DFT results

formula	symmetry	method	result
Ca5Ga2As	I4/mcm, #140	r2SCAN	ρ × λ (worst axis) 70.3 ×10⁻¹⁶ Ω m²; transport spin polarization 34 %
TlMn3S6	P-3m1, #164	r²SCAN+rVV10	ρ × λ (worst axis) 91.5 ×10⁻¹⁶ Ω m²; transport spin polarization 27 %
KCu6P2	P4/mmm, #123	r2SCAN	ρ × λ (worst axis) 209 ×10⁻¹⁶ Ω m²
Hf3CrNi12	P4/mmm, #123	r2SCAN	ρ × λ (worst axis) 76.9 ×10⁻¹⁶ Ω m²; transport spin polarization -34 %